r²SCAN with semicore states predicts that an O atom (bonded to 4 Zn at 1.95 to 2.08 Å) in amorphous In-Ga-Zn oxide (In:Ga:Zn = 5:1:6) (defect-free, quenched sample 4) (remark: such values missed their lab check; a learned potential made the glass) has a ¹⁷O NMR quadrupolar coupling parameter C_Q of -2.84 MHz.
PBEsol at r²SCAN's lattice predicts that the point defect C_i in zinc-blende SiGe (F-43m) (an ordered alloy, charge +1, C2v symmetry, local vibrational mode: the 3rd highest of 4, mostly of atoms other than the defect's C) has a harmonic wavenumber for a supercell of 64 lattice sites with single-k-point sampling of 430 1/cm.
ωB97M-V//ωB97X-D3(BJ) gives the vapor-phase ligand metathesis of NbBr5 with AlI3 giving NbBr4I and AlBrI2 (remark: not checked against measurements) a ΔrH(298 K) of -1.7 kJ/mol, a Gibbs free energy change for the reaction at 100 °C and 1 bar of -8.2 kJ/mol, a Gibbs free energy change for the reaction at 200 °C and 1 bar of -10.0 kJ/mol, a Gibbs free energy change for the reaction at 300 °C and 1 bar of -11.7 kJ/mol and a Gibbs free energy change for the reaction at 400 °C and 1 bar of -13.4 kJ/mol.
LAK on r²SCAN geometries gives an In atom (bonded to 5 O; 3.59 Å from the defect) at an O vacancy (charge +2; the missing O was bonded to 2 In, 1 Ga and 1 Zn; nearest metals In at 2.3 Å, In at 2.3 Å, Zn at 2.5 Å, Ga at 2.9 Å and Ga at 3.2 Å) in amorphous InGaZnO4 (remark: such values missed their lab check, which had only other elements; a learned potential made the glass) a quadrupole coupling constant C_Q of ¹¹⁵In of 261 MHz.
r²SCAN+rVV10 predicts that wurtzite GaN with a Sc cation site fraction of 50% and every dopant column along c fully occupied (stress-free, Ga24Sc24N48 cell) (remark: not checked against measurements) has an ε⊥^S (static, E ⊥ c) of 11.11 and an ε33^S (static) of 14.43.
r²SCAN-D4//PBE0-D3(BJ) gives the gas-phase reaction [InMe2(NEtMe)]2 → 2 InMe2(NEtMe) (remark: not checked against measurements) a dissociation enthalpy at 298 K of 200.0 kJ/mol.
r²SCAN+rVV10 predicts that the band of the symmetric Si-H stretch of SiH2 bonded to Ge and Si (one mode per cell) at the reacting site after the step Si2H6(g) → Si2H5* + H* (at the two atoms of one dimer (bare Si and bare Ge)) on Si(001)-(2×1):H surface (termination intact outside the sites involved) (2.4 nm² cell) (remark: not checked against measurements; this method's intensities are noisy on Si and Ge, and weak ones by twofold or more; the product may have lower forms) has an infrared band strength per cell for out-of-plane polarisation of 1.8 km/mol.
DFT (r2SCAN) predicts that Ge on Si's site next to interstitial O in alpha-quartz SiO2 (P3221) (charge -2) (remark: such values missed their lab check) has an O 1s XPS binding energy shift from the pristine host (initial-state approximation, one atom 0.6 Å away from the defect center) of -3.79 eV, an O 1s XPS binding energy shift from the pristine host (initial-state approximation, one atom 1.8 Å away from the defect center) of -3.21 eV, an O 1s XPS binding energy shift from the pristine host (initial-state approximation, one atom 2.3 Å away from the defect center) of -3.56 eV, an O 1s XPS binding energy shift from the pristine host (initial-state approximation, one atom 2.5 Å away from the defect center) of -2.55 eV, an O 1s XPS binding energy shift from the pristine host (initial-state approximation, one atom 2.6 Å away from the defect center) of -2.51 eV and an initial-state ΔEB(O 1s), defective minus perfect crystal, for a single atom 3.0 Å from the defect centre (lower signed value of 2 site types there) of -2.49 eV.
r²SCAN + Boltzmann transport with a constant relaxation time predicts that B2 YIn (Pm-3m) (r2SCAN structure) (remark: this method missed its lab check on Hall coefficients for a constant mean free path) has a low-field Hall coefficient R0 at T = 295 K of -11.8 ×10⁻¹⁰ m³/C.
transition-state theory on rev-vdW-DF2//r²SCAN+rVV10 predicts that the reaction C2H5O* → C2H4O + H* at a full inhibitor layer of ethanol (bound by EtOH + OH* → C2H5O* + H2O; 3.4 per nm²) on OH-terminated a-WO3 (4.1 OH/nm²) as a model for tungsten native oxide (1.46 nm² cell) (remark: r2SCAN+rVV10 missed its lab check on layers' densities and losses; may be too low, as electrons probably enter the slab's coarsely sampled conduction band; one patch of a glass that a learned potential made; the loss may only thin the layer; with estimated vibrations) has a log10 of the net rate per site in s⁻¹ at 150 °C, ignoring competing reactions of -15.4, a log10 of the net rate per site in s⁻¹ at 250 °C, ignoring competing reactions of -9.2, a log10 of the net rate per site in s⁻¹ at 350 °C, ignoring competing reactions of -5.1 and a log10 of the net rate per site in s⁻¹ at 450 °C, ignoring competing reactions of -2.2.
hybrid DFT (HSE06) predicts that wurtzite GaN with Ca on 8.33% of the cation sites and Ti on 8.33% of the cation sites (stress-free, one quasi-random Ga40Ca4Ti4N48 cell) (remark: this method missed its lab check) has a theoretical band gap (counting any defect levels) of 3.1 eV.
DD-PBE0 on HSE06 geometries predicts that the point defect Mn_Si in 4H-SiC (P6_3mc) (4H polytype, charge -1, spin 2, on the quasi-cubic site of Si, about Cs symmetry, nucleus: Si with 4 C at 1.87 to 1.90 Å, 3.05 Å from the atom with the most spin) (remark: the isotropic part lacks core polarization) has an A_iso(²⁹Si) of -6.21 MHz and an axial spin-dipolar term b of the ²⁹Si A-tensor (A∥ = a_iso + 2b) of -0.79 MHz.
RPBE + Boltzmann transport with electron-phonon scattering gives NiSi (Pmmn) (axes a < b < c) (remark: the same calculation in r2SCAN missed its lab check) a phonon-limited electrical resistivity along a at 295 K of 12.8 micro-ohm cm, a ρph along the b axis at 295 K of 12.3 micro-ohm cm, an electron-phonon resistivity at 295 K along [001] of 7.67 micro-ohm cm, a phonon-limited electrical resistivity at 295 K from the direction-averaged conductivity of 10.3 micro-ohm cm and a phonon-limited electron mean free path at 295 K, calculated as ρλ divided by the phonon-limited resistivity of 12.4 nm.
B3LYP-D4/C-PCM predicts that the aqueous cleavage of the Ge-Si bond of GeH(SiH3)2-SiH3 (a cluster model of SiGe) by F⁻ (3 further explicit waters, etchant at 1 mol/L, direct path with no adduct) (remark: this method missed its lab check; ωB97M-V's barriers for Ge and SiGe are far above those from measured etch rates) has a Gibbs energy change at 25 °C on going from the structure at the foot of the ωB97M-V barrier to the one at its top of 182.1 kJ/mol.
scalar-relativistic r²SCAN gives an isolated neutral P–Cu atom pair (lowest electronic state found, positive if the Cu end is positive) a μ(R = 1.1 Å) of 0.30 D, a μ(R = 1.2 Å) of 0.78 D, a μ(R = 1.3 Å) of 1.20 D, a μ(R = 1.4 Å) of 1.58 D, a μ(R = 1.5 Å) of 1.90 D and a μ(R = 1.6 Å) of 2.15 D.
rev-vdW-DF2//r²SCAN+rVV10 predicts that the reaction phenol → C6H5O* + H* (by C-H scission) on bare W(110) (1.13 nm² cell) (remark: r2SCAN+rVV10 missed its lab check on barriers) has a reaction barrier from the adsorbed state of 0.87 eV and a transition-state energy referenced to the reactants at infinite separation of -1.80 eV.
r²SCAN+rVV10 gives the etch step (*N)2(*NH)SiF + HF(g) + HF(g) → (*N)2SiF2···*NH2 + HF(g) (HF adding across the Si-N back bond (to *NH), with a second HF as the proton's relay) on β-Si3N4(0001) with 6.0 F and 6.0 NH per nm² (1.50 nm² cell) a zero-point vibrational energy (ZPVE) correction to the barrier height from the adsorbed state of 0.01 eV, a zero-point correction to the barrier measured from the separated reactants of 0.16 eV, a zero-point contribution to the pre-reaction co-adsorption energy of the two molecules of 0.14 eV and a ΔE_ZPE (separated reactants → separated products) of 0.16 eV.
r²SCAN+rVV10 gives a free-standing (110) film of 5 cation layers cut from polar orthorhombic (Pmn21) HfO2 (indexed on a 3.4 × 5.1 × 3.8 Å cell, with 1 HF taken up on each face per 47 Å² cell) (remark: not checked against measurements) a deviation of the cation interplanar spacing d_1,2 from its bulk value (planes indexed from the surface, averaged over the two film surfaces) of -0.7 % and a deviation of the cation interplanar spacing d_2,3 from its bulk value (planes indexed from the surface, averaged over the two film surfaces) of 0.3 %.
hybrid DFT (HSE06) gives an N dangling bond (backed by two Si) with added H near the interface of SiO2 on Si3N4 (4.4 Å into the amorphous Si3N4 from interface 1) (remark: one site in one model; shallow levels aren't counted; a lower structure may be missing) an equilibrium charge state over the entire bandgap of amorphous Si3N4 of 0.00 e.
r²SCAN ΔSCF on r²SCAN+rVV10 geometries gives a surface Cu atom (bonded to 9 Cu, and to Ga of the adsorbate; level with the adsorbate-free surface's top heavy atom; one of 3 alike) beside intact adsorbed GaCl on uncovered (111) face of copper (coverage 1.14 per nm²) (remark: its lab check passed, but had no case like this) a Cu 2p3/2 binding energy (referenced to the Fermi level, calibrated to one measured line) of 932.93 eV, a Cu 2p3/2 core-level shift with respect to the substrate line of 0.13 eV, a Cu 2p3/2 initial-state shift vs. the substrate line of 0.13 eV and a relaxation contribution to the Cu 2p3/2 chemical shift with respect to the substrate peak of 0.00 eV.
hybrid DFT (HSE06) predicts that the N_O-C_O complex in monoclinic Ga2O3 (charge 0, spin 1/2, on the O site with 3 Ga at a mean 1.87 Å and the O site with 3 Ga at a mean 1.87 Å, about Cs symmetry, nucleus: Ga with 3 O at 1.83 to 1.86 Å and 1 C at 2.05 Å, 2.05 Å from the atom with the most spin, mean of 2 alike) (remark: this charge is never the stable one; the isotropic part lacks core polarization) has an isotropic hyperfine parameter a(⁶⁹Ga) of 409 MHz and a Ga-69 dipolar hyperfine constant A_dip (A∥ = A_iso + 2A_dip) of 35.0 MHz.
r²SCAN+rVV10//rev-vdW-DF2 gives the reaction CHCHCHC* → CCHCHC* + H* on Al-terminated γ-TiAl(110) (remark: the same calculation in rev-vdW-DF2 missed its lab check; the slab's lower magnetic state isn't used) an intrinsic activation energy of the surface step, from the adsorbed reactant of 0.65 eV.
transition-state theory on r²SCAN+rVV10 gives the reaction Si-CH3 + NH3 → Si-NH2 + CH4 of one molecule with one Si-CH3 bond in amorphous Si40C44H60 (SiC:H, [H] = 42 at.%) (at one 1.86 Å bond picked for a low product, with the attacked Si bonded to 4 C, and the leaving C to 3 H and 1 Si at angles of 107°, 113° and 114° to the bond) (remark: not checked against measurements; the glass is a bond-switching model; may be several orders of magnitude too high; no tunnelling or back reaction) a log10 of the rate constant in s⁻¹ from the pre-reaction complex at 25 °C of -29.4 and a log10 of the rate in s⁻¹, normalized per bond, at the equilibrium gas loading for 1 bar and 25 °C of -45.4.
RPBE//rev-vdW-DF2 gives the surface reaction Co(CH2CHCH2)(CO)_ads → Co(CH2CHCH2)_ads + CO_ads at the Co/Si-terminated (100) surface of CoSi (remark: this method puts whole depositions too far uphill) a reaction energy relative to isolated adsorbed species, without coadsorbate interactions of -0.27 eV.
binary-encounter-Bethe (BEB) theory on Hartree-Fock orbitals with an ωB97M-V threshold predicts that gaseous CH2OH (name: hydroxymethyl radical) (remark: not checked against measurements) has a Maxwellian electron-impact ionization rate coefficient at Te = 2 eV of 1.9e-16 m³/s, a Maxwellian electron-impact ionization rate coefficient at Te = 3 eV of 1.1e-15 m³/s, a Maxwellian electron-impact ionization rate coefficient at Te = 5 eV of 5.7e-15 m³/s and a Maxwellian electron-impact ionization rate coefficient at Te = 10 eV of 2.8e-14 m³/s.
r²SCAN ΔSCF predicts that a Zn atom (neighbours O at 1.87, 1.97, 1.99 and 2.00 Å; nearest metal Zn at 3.08 Å; 2.41 Å from the defect) at interstitial H (charge +1; as a hydroxyl; nearest metals Zn at 2.4 Å, In at 2.4 Å, Zn at 2.5 Å, Zn at 2.7 Å and Zn at 2.7 Å) in amorphous oxide with a metal composition of In:Ga:Zn = 1:3:2 (remark: not checked against measurements; a learned potential made the glass; without the cell's charged background, about 0.2 eV higher per unit of positive charge) has a XPS chemical shift ΔEb of the Zn 2p level relative to its mean in the defect-free film of -0.06 eV.
DFT (r2SCAN) gives Si substituting for Mo at the coincidence interface of tetragonal MoSi2(110) with Si-terminated 3C-SiC(111) (substituting on the most compressed Mo site, one antisite atom per 0.71 nm², matched at 4:9 surface cells, rotated by 0.1°, SiC strained by -2% and -2.3%) (remark: not checked against measurements; an idealized interface, with no sites tried inside the SiC) a segregation energy relative to a substitutional site in bulk MoSi2 (negative = favorable segregation) of -1.76 eV.
DFT (r2SCAN) gives an In atom (bonded to 5 O; to 6 O without the defect; 2.55 Å from the defect) at interstitial H (charge -1; as a hydroxyl; nearest metals In at 2.6 Å, In at 2.6 Å, Ga at 2.6 Å, In at 3.0 Å and In at 3.1 Å) in amorphous oxide with a metal composition of In:Ga:Zn = 2:1:1 (remark: not checked against measurements; a learned potential made the glass; it may ionize in a larger cell; metals trap two of the electrons, and in HSE06 such forms are almost never as stable as charge +1; includes a lasting rearrangement of the glass; without the cell's charged background, about 0.2 eV higher per unit of positive charge; with the core hole its sign may differ) an initial-state In 1s binding energy relative to the average for indium in the defect-free film of 0.35 eV and an initial-state chemical shift of the In 1s XPS binding energy from the same atom's defect-free value of 0.08 eV.
transition-state theory on rev-vdW-DF2//r²SCAN+rVV10 predicts that the reaction MoCp2H2 → MoH(C5H5)2* + H* (MoCp2H2 = bis(cyclopentadienyl)dihydridomolybdenum) on clean (001) surface of C54-type TiSi2 (1.57 nm² cell, gas at 10 Pa) (remark: this method missed its lab check on sticking probabilities; a higher saddle may lie on the way; a structure isn't fully relaxed; the slab has a lower form) has a log10 kr (reverse reaction, kr in s⁻¹) at 250 °C of 9.6.
LAK on r²SCAN geometries predicts that an O atom (neighbours Zn at 1.91 Å (which has 4 O), Zn at 1.97 Å (4 O), Zn at 2.07 Å (4 O), In at 2.20 Å (5 O); 2.55 Å from the defect) at interstitial H (charge -1; as H on metal; nearest metals Zn at 1.7 Å, In at 1.8 Å, Zn at 2.5 Å, In at 2.8 Å and Zn at 3.3 Å) in amorphous oxide of In and Zn in the atomic ratio 1:1 (remark: such values missed their lab check; a learned potential made the glass; usually not the lowest form at this charge) has a ¹⁷O NMR quadrupolar coupling parameter C_Q of -2.50 MHz and a quadrupolar asymmetry parameter ηQ of 0.29.
binary-encounter-Bethe (BEB) theory on Hartree-Fock orbitals with an ωB97M-V threshold predicts that gaseous ZnMe2(NH3) (name: amminedimethylzinc) (remark: not checked against measurements) has a total electron impact ionisation cross-section at 10 eV of 0.252 Å², a total electron impact ionisation cross-section at 12 eV of 0.806 Å², a total electron impact ionisation cross-section at 15 eV of 2.05 Å², a total electron impact ionisation cross-section at 20 eV of 4.61 Å², a total electron impact ionisation cross-section at 30 eV of 8.44 Å² and a total electron impact ionisation cross-section at 50 eV of 11.6 Å².
ωB97M-V without VV10//ωB97X-D3(BJ) predicts that gaseous SnMe3(GeH3) (name: (germyl)trimethyltin) (remark: not checked against measurements) has a mean static electronic polarisability of 17.4 Å³.